Simulation summary

HfSe2 (hafnium diselenide) (P63/mmc, no. 194), 2D form, 2 layers
functional: PBE+D3(BJ)
cleaving energy: 0.42 J/m²

WGeSi (I4mm), (100) surface, 6.6 Å film
functional: revPBE
remark: doubtful: it includes the strain energy of another functional's geometry
specific surface energy: 2.15 J/m²

ordered Sn0.5Si0.5O2 (P21/c, no. 14)
functional: HSE06@PBE
theoretical band-gap energy: 3.99 eV

InS (indium monosulfide) (R3m, no. 160), 2D form, 1 layer
functional: PET-MAD-S 1.6+D3(BJ) (machine-learned potential)
enthalpy of formation: -0.70 eV atom⁻¹

TaWMo(11-20) surface (P3m1, no. 156), 11.3 Å film
functional: DFT (PBEsol)
density of states within about 0.2 eV of the Fermi energy: 0.664 states/eV per atom

Si5Ge2CSn2 (Imm2, no. 44)
functional: DFT (PBEsol)
average bond length from C to its 4 closest atoms: 2.190 Å

Ni2MnGa(100) surface (I4/mmm, no. 139), 5.6 Å film
functional: DFT (PBEsol)
theoretical band-gap energy: 0.00 eV
expt.: bulk Ni2MnGa (phase not stated): band gap 0 eV (metallic, no gap)

t-zirconia, neutral vacant Zr site (Va_Zr), 24-atom cell, Zr-rich
functional: r2SCAN meta-GGA
formation energy: 16.84 eV

ZrSe2 (zirconium diselenide), substitutional P on the Se site (P_Se) in a sheet, 12.5% P
functional: DFT (PBEsol)
WF: 5.93 eV

Mg3H2Cl4 (I4/mmm, no. 139)
functional: MACE-MPA-0 (machine-learned potential)
enthalpy of formation: -1.26 eV atom⁻¹

Cs2CdHgBr6 (P-3m1)
functional: PET-MAD-S 1.6 (machine-learned potential)
highest zone-center phonon frequency of the computed cell: 170.5 cm^-1

FeNiB2(010) surface (Pmn21, no. 31), 15.3 Å film
functional: DFT-LDA
remark: doubtful
WF: 4.53 eV

Ru3IrO8 (Pmmm, no. 47), substitutional Sb on the Ru site (Sb_Ru) (site 1 of 3), 1 in 6
functional: LAK
density of states within about 0.4 eV of the Fermi energy: 0.498 states/eV per atom

ordered Sc0.75In0.25N(010) surface (C2/m, no. 12), 6.5 Å film
functional: DFT (PBE)
theoretical band-gap energy: 1.01 eV

InGa4PSb4(010) surface (Cm, no. 8), 4.3 Å film
functional: PBEsol+D3(BJ)
remark: doubtful: it includes the strain energy of another functional's geometry
specific surface energy: 0.70 J/m²

Ni2AuSn, thin (110)-oriented layer, about 9 Å thick, with Sb for the outermost Sn
functional: DFT (PBEsol)
density of states within about 0.2 eV of the Fermi energy: 0.636 states/eV per atom